formula & space group & theory & remark & magnetic moment [μB/atom] \\
\hline
Y$_4$Se$_3$S & #166 & r²SCAN+rVV10 & - & 0.00 \\
K$_4$Sr$_3$BiC$_4$O$_{12}$SeF$_3$ & #25 & rev-vdW-DF2 & - & 0.00 \\
osbornite (titanium nitride) & - & r2SCAN meta-GGA & - & 0.00 \\
FeBe2Si3 & I4cm & r2SCAN meta-GGA & - & 0.00 \\
TiZr$_3$O$_8$ & #121 & HSE06 hybrid DFT & - & 0.00 \\
Mo$_3$Ta$_3$N$_4$ & #38 & r2SCAN meta-GGA & - & 0.00 \\
pyrostilpnite silver thioantimonite & - & r²SCAN+rVV10 & - & 0.00 \\
Y$_4$BS$_3$ & #139 & GGA-PBEsol & - & 0.00 \\
Li$_4$C$_3$ & #12 & r²SCAN+rVV10 & - & 0.00 \\
Th$_2$BiLaO$_4$ & #129 & HSE06 hybrid DFT & - & 0.00 \\
Lu2MoO6 & P2/c & r2SCAN meta-GGA & - & 0.00 \\
Sc2HfB4O & R-3m & r2SCAN meta-GGA & - & 0.00 \\
Ni$_6$Sc$_{12}$Ge & #204 & r2SCAN meta-GGA & - & 0.04 \\
Hg$_2$Ca & #191 & r2SCAN meta-GGA & - & 0.00 \\
LuZnHfN3 & P63mc & r²SCAN+rVV10 & - & 0.00 \\
Cs$_2$KScB$_2$O$_6$ & #4 & r2SCAN meta-GGA & - & 0.00 \\
AlTh$_5$Si$_2$ & #140 & r2SCAN meta-GGA & the magnetic order is undecided & 0.06 \\
MoU$_5$ & #183 & r²SCAN+rVV10 & the magnetic order is undecided & 0.06 \\
Cd3Sb2O8 & C2/c & r2SCAN meta-GGA & - & 0.00 \\
D023 hafnium trialuminide & - & r2SCAN meta-GGA & - & 0.00 \\
IrCoSe$_3$ & #14 & r²SCAN+rVV10 & - & 0.00 \\
Cu2PdO3 & P42/mmc & r²SCAN+U & - & 0.00 \\
Ti$_3$O & #167 & r2SCAN meta-GGA & - & 0.00 \\
Al6O3(PO4)4 & C2 & PBE0 & - & 0.00 \\
CoMn$_4$ & #139 & r2SCAN meta-GGA & - & 0.00 \\
NbTlS$_3$ & #14 & r²SCAN+rVV10 & - & 0.00 \\
V2ReMn & P4/mmm & r2SCAN meta-GGA & - & 0.12 \\
Cs2KFeF6 & Fm-3m & r2SCAN meta-GGA & the magnetic order is undecided & 0.50 \\
SnCa$_4$O$_5$ & #87 & r²SCAN+rVV10 & - & 0.00 \\
SnCd$_2$Ge$_3$Te$_4$Se$_2$ & #160 & r²SCANh & - & 0.00 \\
Al$_2$Co$_2$Si & #164 & r2SCAN meta-GGA & - & 0.00 \\
GaKTe$_2$ & #9 & r²SCAN+rVV10 & - & 0.00 \\